Within rev-vdW-DF2, GeBiSb3Te7 (#156) (under biaxial strain of -1.5% in the (11-20) plane) is found to have a strain normal to the (11-20) plane of 0.868 %.